Computed values

ordered Hf0.5Zr0.5O2 [Pc], fluorine dopant on an oxygen site complexed with an aluminum dopant on a hafnium site, polar orthorhombic phase, Hf and Zr in alternate (001) planes, charge -1, spin 1/2, on the O site with 2 Hf and 1 Zr at a mean 2.11 Å, about C1 symmetry, nucleus: Zr with 6 O at 2.05 to 2.25 Å and 1 F at 2.56 Å, with the most spin by DD-PBE0 on HSE06 geometries (remark: hardly checked against measurements for such a metal; much of the isotropic part may be the PAW potential's error; the isotropic part is numerically unsure by about 3 MHz; the orbital term is left out, and may be large; the isotropic part lacks core polarization) → a_iso(⁹¹Zr) 53.8 MHz